First-principles data

DFT (PBEsol) gives the (100) face of orthorhombic CuPd2Zr (Pmmn, No. 59) (6.8 Å film) a surface energy of 1.7 J/m2.
DFT (PBEsol) gives the (001) face of tetragonal Ni2Pt (I4_1/amd, No. 141) (22.0 Å film) a work function of 5.4 eV.
r2SCAN meta-GGA gives a neutral vacancy on the tantalum sublattice (V_{Ta}) in tetragonal SnTaTi2 (P4_2/mmc, No. 131) (32-atom cell, from the pure elements) a defect formation energy of 1.3 eV.
r²SCAN+rVV10 predicts that a neutral vacancy on the cobalt sublattice (V_{Co}) in cubic Co4PtTi (F-43m, No. 216) (24-atom cell, from the pure elements) (remark: doubtful) has a defect formation energy of 1.1 eV.
HSE06 hybrid DFT predicts that a neutral titanium-on-zirconium antisite (Ti_{Zr}) in tetragonal N2TiZr (I4_1/amd, No. 141) (32-atom cell) has a density of states within about 0.4 eV of the Fermi level of 0.354 states/eV per atom.
DFT (PBEsol) predicts that monoclinic GaLa2Pd4Pt2 (C2/m, No. 12) has a density of states within about 0.4 eV of the Fermi level of 0.360 states/eV per atom and an energy of mixing from La2Pt6Ga and La2Pd6Ga in the C2/m structure of -12.89 meV/atom.
DFT (PBEsol) gives a molybdenum-on-copper substitution (Mo_{Cu}) in delafossite CuO2Y (R-3m, No. 166) (1 in 13) a net spin moment of the cell of 5 μB.
HSE06 hybrid DFT predicts that orthorhombic Ag5Ni2Pt2 (Immm, No. 71) has a calculated band gap of 0.0 eV.
PET-MAD-S 1.6 (machine-learned potential) predicts that monoclinic Lu4Pd3PtSi4 (C2, No. 5) has a transverse speed of sound in a polycrystal of 1.911 km/s and an elastic Debye temperature of 240.3 K.
r²SCAN+rVV10 predicts that a sheet of AlCl3 (R-3) (4 layers) has a mean electron mass of 1.26 m_e.
DFT (PBEsol) gives Mn substituting for Li in LiNbO2 (P63/mmc) (5.56% Mn) a net spin moment of the cell of 4 μB and a largest spin moment on one atom of 3.837 μB.
PET-OMAD-S (machine-learned potential) gives monoclinic Ag8In3 (C2/m, No. 12) a shear modulus (Hill average) of 20.16 GPa, a Young's modulus (Hill average) of 56.45 GPa, a Poisson's ratio (Hill average) of 0.400, a longitudinal speed of sound in a polycrystal of 3.450 km/s, a transverse speed of sound in a polycrystal of 1.408 km/s and an elastic Debye temperature of 181.3 K.
PBEsol+DMFT predicts that a neutral ruthenium-on-nickel antisite (Ru_{Ni}) (12-fold site) in hexagonal Al3La6Ni4RuSn (P-6m2, No. 187) (30-atom cell) has a largest lasting moment of a d shell in the paramagnet of 0.162 μB and a largest instantaneous moment of a d shell of 1.512 μB.
DFT (PBEsol) predicts that the (010) face of orthorhombic AgAuCa4N2 (Amm2, No. 38) (7.0 Å film) (remark: doubtful: the gap is so narrow that the bands may be crossed or inverted) has a calculated smallest direct gap of 0.019 eV.
r2SCAN meta-GGA predicts that the (11-20) face of trigonal CdCl6InRb (P312, No. 149) (13.3 Å film) has an ionization energy of 7.7 eV.
mTASK predicts that the (110) surface of Mg2Nb2O7 (C2/m) (15.5 Å film) has an electron affinity of 3.0 eV.
DFT (PBEsol) predicts that the (001) face of tetragonal Cu4Ni4Rh (I4/mmm, No. 139) (7.0 Å film) has a work function of 4.9 eV.
r2SCAN meta-GGA predicts that a bismuth-on-tin substitution (Bi_{Sn}) in hexagonal Ag6InSn (P-6m2, No. 187) (1 in 6) has a lattice constant a of 6.011 Å, a lattice constant c of 4.793 Å, a mean distance from the doped site to its 12 nearest neighbours of 3.056 Å and a change in volume per atom of 0.818 %.
r2SCAN meta-GGA predicts that tetragonal Rh5ScTi4 (P4/mmm, No. 123) has a density of states within about 0.4 eV of the Fermi level of 1.015 states/eV per atom.
MACE-MPA-0 (machine-learned potential) gives tetragonal CrTa8 (I4/mmm, No. 139) a volume of 17 Å³/atom.
MS1 gives the (110) face of tetragonal Hf2RuTa (P4/mmm, No. 123) (6.8 Å film) (remark: doubtful: it includes the strain energy of another functional's geometry) a surface energy of 2.2 J/m2.
HSE06 hybrid DFT predicts that monoclinic BiBr2CsI4Sn (Cc, No. 9) has a calculated band gap of 3.0 eV.
DFT (PBEsol) gives monoclinic As2Bi2S7Sn (Cm, No. 8) a mean distance from Bi to its 6 nearest neighbours of 2.888 Å and a mean distance from As to its 6 nearest neighbours of 2.592 Å.
r2SCAN meta-GGA predicts that cubic Mo3Pb (Pm-3n, No. 223) has a density of states within about 0.4 eV of the Fermi level of 0.612 states/eV per atom.
DFT-LDA predicts that orthorhombic AuBaGe2 (Cmcm, No. 63) (remark: doubtful: it includes the strain energy of another functional's geometry) has an energy of formation of -0.6 eV/atom.
HISS gives the (110) face of tetragonal GaLiO2 (I-42d, No. 122) (4.7 Å film) an ionization energy of 7.6 eV.
DFT (PBEsol) gives Al5B20C2N23 (P1) (far pair) (remark: doubtful: the cell isn't fully relaxed) a net spin moment of the cell of 1.009 μB, a largest spin moment on one atom of 0.256 μB and an interaction energy of the pair (negative for attraction) of -0.334 eV.
PET-OMat-S (machine-learned potential) gives orthorhombic In2MgSr8 (Immm, No. 71) a lowest optical phonon at the zone centre (negative if imaginary) of 29.16 cm⁻¹.
optB88-vdW gives a 2D slab of BSe2Ta2 a density of states within about 0.4 eV of the Fermi level of 0.343 states/eV per atom.
r²SCAN+D3(BJ)+SOC predicts that the (100) surface of CuBiSF2 (Cmcm) (3.8 Å film) (remark: doubtful: it includes the strain energy of another functional's geometry) has a surface energy of 0.3 J/m2.
DFT-LDA gives the (11-20) face of rhombohedral CdS2Te3Zn4 (R3m, No. 160) (6.2 Å film) an ionization energy of 5.7 eV.
r²SCAN+rVV10 gives a gold-on-zirconium substitution (Au_{Zr}) in 1T-Te2Zr (1 in 9) a density of states within about 0.4 eV of the Fermi level of 0.290 states/eV per atom.